Calculated properties

tetragonal Ga₂Nb₂Ta in P4/mbm | r²SCAN | Ga 4p electron count per atom (filled states) 2.3 | occupied Ga 4p band center relative to the Fermi level -2.95 eV
orthorhombic GaPt₂Ti in Pmmn | r²SCAN | Pt 5d electron count per atom (filled states) 8.9 | occupied Pt 5d band center relative to the Fermi level -4.16 eV | Ti 3d electron count per atom (filled states) 2.8 | occupied Ti 3d band center relative to the Fermi level -2.76 eV | Ga 4s electron count per atom (filled states) 1.2 | occupied Ga 4s band center relative to the Fermi level -7.70 eV
monoclinic C₆H₈CuIN₂ in P2₁/c | r2SCAN+rVV10 | C 2p electron count per atom (filled states) 2.5 | centre of gravity of the occupied C 2p states with respect to the top of the valence band -6.40 eV | I 5p electron count per atom (filled states) 5.6 | centre of gravity of the occupied I 5p states with respect to the top of the valence band -2.67 eV
Ba2IrAgC in P4/mmm | r²SCAN | C 2p electron count per atom (filled states) 3.6 | occupied C 2p band center relative to the Fermi level -3.00 eV
orthorhombic La₄PtSn₃ in Pmm2 | r²SCAN | Sn 5s electron count per atom (filled states) 1.3 | occupied Sn 5s band center relative to the Fermi level -7.24 eV | Sn 5p electron count per atom (filled states) 2.8 | occupied Sn 5p band center relative to the Fermi level -1.95 eV
Heusler Au₂InSc | r²SCAN | In 5p electron count per atom (filled states) 2.7 | occupied In 5p band center relative to the Fermi level -3.48 eV
tetragonal Pt₃RhSi₄Y₂ in P4̄m2 | r²SCAN | Si 3p electron count per atom (filled states) 2.9 | occupied Si 3p band center relative to the Fermi level -4.36 eV
monoclinic PaScTe₄Tl₂ in P2/m | r2SCAN+rVV10 | Pa 5f electron count per atom (filled states) 1.9 | occupied Pa 5f band center relative to the Fermi level -0.87 eV | Te 5s electron count per atom (filled states) 1.7 | occupied Te 5s band center relative to the Fermi level -11.78 eV | Te 5p electron count per atom (filled states) 4.4 | occupied Te 5p band center relative to the Fermi level -3.31 eV
orthorhombic B₄GaTi₃ in Pmmm | r²SCAN | Ti 3d electron count per atom (filled states) 2.9 | occupied Ti 3d band center relative to the Fermi level -2.84 eV | Ga 4s electron count per atom (filled states) 1.0 | occupied Ga 4s band center relative to the Fermi level -8.11 eV | Ga 4p electron count per atom (filled states) 2.3 | occupied Ga 4p band center relative to the Fermi level -4.04 eV
trigonal Cu₂MgSi₂Y in P3̄m1 | r²SCAN | Y 4d electron count per atom (filled states) 2.3 | occupied Y 4d band center relative to the Fermi level -2.48 eV | Cu 3d electron count per atom (filled states) 9.7 | occupied Cu 3d band center relative to the Fermi level -3.66 eV | Si 3p electron count per atom (filled states) 3.6 | occupied Si 3p band center relative to the Fermi level -2.99 eV
tetragonal CsF₆FeRb in I4̄m2 | r2SCAN+U | F 2p electron count per atom (filled states) 5.6 | centre of gravity of the occupied F 2p states with respect to the top of the valence band -2.60 eV
tetragonal BrOPu in P4/nmm | r2SCAN+U | Br 4p electron count per atom (filled states) 5.3 | centre of gravity of the occupied Br 4p states with respect to the top of the valence band -3.49 eV